First-principles data

Task: estimate the r²SCAN result for the rubidium calcium vanadium oxide Rb2CaV2O7 (P21/c).
Answer: energy above hull 0.0 meV/atom, cohesive energy 5.47 eV/atom and density 3.40 g/cm³

Q: What does r²SCAN give for the strontium platinum silicide Sr3Pt4Si2 (C2/m)?
A: The states at the Fermi level per eV per atom of its element (Sr 4d) is 0.27, the states at the Fermi level per eV per atom of its element (Pt 5d) is 0.20 and the states at the Fermi level per eV per atom of its element (Si 3p) is 0.41.

Task: estimate the r2SCAN+U+rVV10 result for the rubidium indium titanium iodide Rb2InTiI6 (P-1).
Answer: formation energy -1.1 eV/atom

Q: What does r²SCAN give for MoNiPt14 (P4/mmm)?
A: The magnetic moment is 0.0 μB/atom.

Q: What does r²SCAN give for the Au-Al compound Au7Al (Fm-3m)?
A: The volume is 17 Å³/atom.

Task: estimate the r²SCAN result for the strontium zinc germanide Sr3Zn4Ge2 (C2/m).
Answer: volume 25 Å³/atom

Q: What does r2SCAN+U give for ZnCoGeO4 (P4122)?
A: The formation energy is -1.7 eV/atom.

Task: estimate the r2SCAN+rVV10 result for Zr2Sb2S7 (Imm2).
Answer: electron mass (along a) 0.45 m_e, electron mass (along b) 2.3 m_e and electron mass (along c) 7.8 m_e